Formula; Symmetry; Method; ΔHf [eV atom⁻¹]
CuCd2AlS4; I-4; PBEsol; -0.74
tetragonal TiYSi; P4/nmm; HSE06; -0.74